crystal, symmetry, theory, V/N [Å³/atom]
MgMnIn4Se8, "R3m, #160", PET-OMat-S (machine-learned potential), 26.6